We ran ωB97M-V/SMD//B3LYP-D4 on the second transition state in the aqueous cleavage of the Si-O bond of SiF3-OSi(NH2)3 (a cluster model of silicon oxynitride) by water (helped by H3PO4) (3 further explicit waters, etchant at 1 mol/L, associative path; at this point: Si-O forms) and found that its Si-O Wiberg bond order (bond to the leaving group) is 0.65, its central Si atomic charge (IAO) is 2.03 e, its q$_{IAO}$(leaving O) is -1.02 e and its Wiberg index of the developing Si···O bond is 0.04.

When the second transition state in the aqueous cleavage of the Si-O bond of SiH(OH)2-OSiH3 (a cluster model of hydrogen silsesquioxane) by HF with H3O⁺ (3 further explicit waters, etchant at 1 mol/L, its parts already together, associative path; at this point: H transfer) is calculated with ωB97M-V/SMD//B3LYP-D4, the Si-O Wiberg bond order (bond to the leaving group) is 0.45, the central Si atomic charge (IAO) is 1.67 e and the q$_{IAO}$(leaving O) is -0.94 e.

We ran ωB97M-V/SMD//B3LYP-D4 on the first intermediate in the aqueous cleavage of the Si-O bond of Si(OH)2-O in the ring Si(OH)2O(Si(OH)2O) (a cluster model of strained SiO2) by H3PO4 (3 further explicit waters, etchant at 1 mol/L, associative path; at this point: adduct) and found that its Si-O Wiberg bond order (bond to the leaving group) is 0.61, its central Si atomic charge (IAO) is 1.88 e and its q$_{IAO}$(leaving O) is -1.02 e.

We ran ωB97M-V/SMD//B3LYP-D4 on the third transition state in the aqueous cleavage of the Si-O bond of SiF3-OSi(OH)3 (a cluster model of SiO2) by water (helped by H2SO4) (3 further explicit waters, etchant at 1 mol/L, its parts already together, associative path; at this point: H transfer) and found that its Si-O Wiberg bond order (bond to the leaving group) is 0.44, its central Si atomic charge (IAO) is 2.04 e and its q$_{IAO}$(leaving O) is -0.91 e.

When the first intermediate in the aqueous cleavage of the Si-O bond of SiF3-OSi(CH3)3 (a cluster model of a silylated oxide or low-k film) by HF2⁻ (3 further explicit waters, etchant at 1 mol/L, associative path; at this point: adduct) is calculated with ωB97M-V/SMD//B3LYP-D4, the Si-O Wiberg bond order (bond to the leaving group) is 0.69, the central Si atomic charge (IAO) is 2.04 e and the q$_{IAO}$(leaving O) is -1.00 e.

When the second transition state in the aqueous cleavage of the Si-O bond of Si(OH)2F-OSi(OH)3 (a cluster model of SiO2) by HF with HCl (3 further explicit waters, etchant at 1 mol/L, its parts already together, associative path; at this point: H transfer) is calculated with ωB97M-V/SMD//B3LYP-D4, the Si-O Wiberg bond order (bond to the leaving group) is 0.44, the central Si atomic charge (IAO) is 1.98 e and the q$_{IAO}$(leaving O) is -0.93 e.

When the second saddle point on the path by which HF and H$_3$O⁺ together cleave the Si–O bond of the SiO$_2$ model compound Si(OSiH$_3$)$_2$Cl-OSiH$_3$ in water (3 further explicit waters, etchant at 1 mol/L, its parts already together, associative path; at this point: H transfer) is calculated with ωB97M-V/SMD//B3LYP-D4, the Si-O Wiberg bond order (bond to the leaving group) is 0.48, the central Si atomic charge (IAO) is 1.83 e and the q$_{IAO}$(leaving O) is -0.90 e.

When the intermediate in the aqueous cleavage of the Si-O bond of Si(OH)3-OB(OH)2 (a cluster model of borosilicate glass) by H3PO4 (3 further explicit waters, etchant at 1 mol/L, associative path; at this point: adduct) is calculated with ωB97M-V/SMD//B3LYP-D4, the Si-O Wiberg bond order (bond to the leaving group) is 0.57, the central Si atomic charge (IAO) is 1.89 e and the q$_{IAO}$(leaving O) is -0.88 e.

We ran ωB97M-V/SMD//B3LYP-D4 on the first intermediate in the aqueous cleavage of the Si-O bond of Si(OH)-O at a corner of the prism Si6O9, on the edge between its two triangles, whose other corners bear H (a cluster model of SiO2) by HF (3 further explicit waters, etchant at 1 mol/L, associative path; at this point: adduct) and found that its Si-O Wiberg bond order (bond to the leaving group) is 0.64, its central Si atomic charge (IAO) is 1.91 e, its q$_{IAO}$(leaving O) is -1.01 e and its Wiberg index of the Si–F bond just formed is 0.50.

We ran ωB97M-V/SMD//B3LYP-D4 on the first transition state in the aqueous cleavage of the Si-O bond of Si(OH)2-O in the ring Si(OH)2O(SiH2O)4 (a cluster model of SiO2) by acid hydrolysis with H3O⁺ (3 further explicit waters, etchant at 1 mol/L, associative path; at this point: Si-O forms) and found that its Si-O Wiberg bond order (bond to the leaving group) is 0.65, its central Si atomic charge (IAO) is 1.91 e, its q$_{IAO}$(leaving O) is -1.02 e and its Wiberg index of the developing Si···O bond is 0.23.

We ran ωB97M-V/SMD//B3LYP-D4 on the intermediate in the aqueous cleavage of the Si-O bond of Si(CH2SiH3)(OH)2-OSiH3 (a cluster model of a low-k film or a silane's monolayer) by acid hydrolysis with H3O⁺ (3 further explicit waters, etchant at 1 mol/L, associative path; at this point: adduct) and found that its Si-O Wiberg bond order (bond to the leaving group) is 0.36, its central Si atomic charge (IAO) is 1.78 e and its q$_{IAO}$(leaving O) is -0.84 e.

We ran ωB97M-V/SMD//B3LYP-D4 on the second intermediate in the aqueous cleavage of the Si-O bond of SiF2-O in the ring SiF2O(SiH2O)2 (a cluster model of strained SiO2) by water (helped by H3PO4) (3 further explicit waters, etchant at 1 mol/L, associative path; at this point: adduct) and found that its Si-O Wiberg bond order (bond to the leaving group) is 0.52, its central Si atomic charge (IAO) is 1.95 e and its q$_{IAO}$(leaving O) is -1.00 e.

We ran ωB97M-V/SMD//B3LYP-D4 on SiF$_3$-OSi(OH)F$_2$ dissolved in water (reactant state, dash marks the bond to be attacked) and found that its Si-O Wiberg bond order (bond to the leaving group) is 0.75, its central Si atomic charge (IAO) is 2.18 e, its q$_{IAO}$(leaving O) is -1.03 e, its highest occupied molecular orbital (HOMO) energy is -12.873 eV and its ε$_{LUMO}$ (orbital may be diffuse) is 0.439 eV.

When the second transition state in the aqueous cleavage of the Si-O bond of Si(C2H5)(OH)2-OSiH3 (a cluster model of a low-k film or a silane's monolayer) by OH⁻ (3 further explicit waters, etchant at 1 mol/L, associative path; at this point: Si-O breaks) is calculated with ωB97M-V/SMD//B3LYP-D4, the Si-O Wiberg bond order (bond to the leaving group) is 0.24, the central Si atomic charge (IAO) is 1.77 e and the q$_{IAO}$(leaving O) is -1.06 e.

When the second transition state in the aqueous cleavage of the Si-O bond of SiF3-OB(OH)2 (a cluster model of borosilicate glass) by HF2⁻ (3 further explicit waters, etchant at 1 mol/L, associative path; at this point: Si-O forms and H transfer) is calculated with ωB97M-V/SMD//B3LYP-D4, the Si-O Wiberg bond order (bond to the leaving group) is 0.64, the central Si atomic charge (IAO) is 2.04 e, the q$_{IAO}$(leaving O) is -0.87 e and the Wiberg index of the developing Si···O bond is 0.06.

We ran ωB97M-V/SMD//B3LYP-D4 on the second intermediate in the aqueous cleavage of the Si-O bond of Si(CH=CH2)(OH)2-OSiH3 (a cluster model of a low-k film or a silane's monolayer) by HF (3 further explicit waters, etchant at 1 mol/L, associative path; at this point: adduct) and found that its Si-O Wiberg bond order (bond to the leaving group) is 0.35, its central Si atomic charge (IAO) is 1.82 e, its q$_{IAO}$(leaving O) is -0.85 e and its Wiberg index of the Si–F bond just formed is 0.51.